{"formula": "AgZn3GaS5", "sg": "P1", "xc": "r²SCAN+U, scaled to measurement", "photoluminescence (PL) emission energy of divalent manganese from r2SCAN with a Hubbard U correction [eV]": 2.16}
{"formula": "ordered MgTe0.25Se0.5S0.25", "sg": "P-4m2", "xc": "r²SCAN+U, scaled to measurement", "photoluminescence (PL) emission energy of divalent manganese from r2SCAN with a Hubbard U correction [eV]": 2.25}
{"formula": "CaTa2O6", "sg": "P-31m", "xc": "r²SCAN+U, scaled to measurement", "photoluminescence (PL) emission energy of divalent manganese from r2SCAN with a Hubbard U correction [eV]": 2.43}
{"formula": "double perovskite Sr2CaTeO6", "xc": "r²SCAN+U, scaled to measurement", "photoluminescence (PL) emission energy of divalent manganese from r2SCAN with a Hubbard U correction [eV]": 2.26}
{"formula": "La2ZnSnO6", "sg": "P21/c", "xc": "r²SCAN+U, scaled to measurement", "photoluminescence (PL) emission energy of divalent manganese from r2SCAN with a Hubbard U correction [eV]": 1.80}
{"formula": "CdAl2Br8", "sg": "Pc", "xc": "r²SCAN+U, scaled to measurement", "photoluminescence (PL) emission energy of divalent manganese from r2SCAN with a Hubbard U correction [eV]": 2.07}
{"formula": "perovskite KZnF3", "sg": "Pm-3m", "xc": "r²SCAN+U, scaled to measurement", "photoluminescence (PL) emission energy of divalent manganese from r2SCAN with a Hubbard U correction [eV]": 2.07}
{"formula": "CuZn2AlS4", "sg": "I-42m", "xc": "r²SCAN+U, scaled to measurement", "photoluminescence (PL) emission energy of divalent manganese from r2SCAN with a Hubbard U correction [eV]": 2.10}